{"formula": "SiC (silicon carbide)", "sg": "P63/mmc", "xc": "DFT-PBE", "D(E) averaged from about 0.2 eV below to about 0.2 eV above E_F [states/eV per atom]": 0.122, "energy relative to wurtzite [meV atom⁻¹]": 781.2}
{"formula": "CuIn3", "sg": "C2/m", "xc": "DFT (r2SCAN)", "D(E) averaged from about 0.2 eV below to about 0.2 eV above E_F [states/eV per atom]": 0.344, "average v_F [10⁵ m/s]": 11.07}
{"formula": "MoNbSe4", "sg": "P-6m2", "case": "biaxial ε_∥ = -2.4%, (0001) plane", "xc": "rev-vdW-DF2", "D(E) averaged from about 0.2 eV below to about 0.2 eV above E_F [states/eV per atom]": 0.498, "ΔE vs. the undeformed cell [meV atom⁻¹]": 16.12, "mean biaxial stress (tension positive) [GPa]": -5.082}
{"formula": "Co2NiPbO4", "sg": "P2/m", "xc": "DFT-PBE", "D(E) averaged from about 0.2 eV below to about 0.2 eV above E_F [states/eV per atom]": 0.426}
{"formula": "ZrHfCo4Si4", "sg": "Cmmm", "case": "[010], [100] shear strain component = +1.8%", "xc": "DFT-PBE", "D(E) averaged from about 0.2 eV below to about 0.2 eV above E_F [states/eV per atom]": 0.507, "ΔE vs. the undeformed cell [meV atom⁻¹]": 1.575, "shear stress [GPa]": 2.079}
{"formula": "ordered InP0.5Sb0.5", "sg": "P3m1", "case": "(10-10) in-plane biaxial strain of -3.6%, no out-of-plane cell relaxation", "xc": "DFT-PBEsol", "D(E) averaged from about 0.2 eV below to about 0.2 eV above E_F [states/eV per atom]": 0.042, "mean biaxial stress (tension positive) [GPa]": -5.195}
{"formula": "Mo4TaTi", "sg": "P2/m", "xc": "DFT-PBE", "D(E) averaged from about 0.2 eV below to about 0.2 eV above E_F [states/eV per atom]": 0.805}
{"formula": "ScSrB4C4", "sg": "P4/m", "case": "-3% uniaxial strain parallel to [110]", "xc": "DFT (r2SCAN)", "D(E) averaged from about 0.2 eV below to about 0.2 eV above E_F [states/eV per atom]": 0.093}
{"formula": "WHfS5", "sg": "I4mm", "xc": "DFT-PBE", "D(E) averaged from about 0.2 eV below to about 0.2 eV above E_F [states/eV per atom]": 0.486}
{"formula": "ZrTiSi4", "sg": "F222", "xc": "DFT-PBEsol", "D(E) averaged from about 0.2 eV below to about 0.2 eV above E_F [states/eV per atom]": 0.350}
{"formula": "hexagonal close-packed palladium", "xc": "DFT-PBE", "remark": "doubtful: the average over energy may be far from the value at the Fermi level itself, and can even change the other way", "D(E) averaged from about 0.2 eV below to about 0.2 eV above E_F [states/eV per atom]": 2.394}
{"formula": "NiAs-type chromium antimonide", "case": "at a pressure of 15 GPa", "expt.": "CrSb (P63/mmc) at ambient pressure: ordered moment = 2.7 μB (for Cr, 298 K, neutron diffraction)", "xc": "DFT-PBE", "D(E) averaged from about 0.2 eV below to about 0.2 eV above E_F [states/eV per atom]": 0.539, "spin polarisation near the Fermi level [%]": 23.16, "highest spin magnetic moment among all atomic sites [Bohr magnetons]": 2.942}